First-principles data

formula & symmetry & method & result & measured \\
\hline
Cr1 S3 Si1 & R$\bar{3}$, No. 148 & PBE & density 2.66 g/cm³; energy above competing phases 58 meV/atom; cohesive energy 4.20 eV/atom & - \\
C1 Na4 O4 & I$\bar{4}$2m, No. 121 & r2SCAN & density 2.17 g/cm³; energy above competing phases 150 meV/atom; cohesive energy 4.14 eV/atom & - \\
NaBeAs & P-6m2 & r2SCAN & density 3.11 g/cm³; energy above competing phases 24 meV/atom; cohesive energy 3.09 eV/atom & NaBeAs (Ni2In type, P63/mmc): density 3.16 g/cm³ (directly measured density) \\
Al1 La2 Mn1 & Fm$\bar{3}$m, No. 225 & r2SCAN & density 5.33 g/cm³; cohesive energy 3.80 eV/atom; states at Fermi level 0.599 per eV per atom & - \\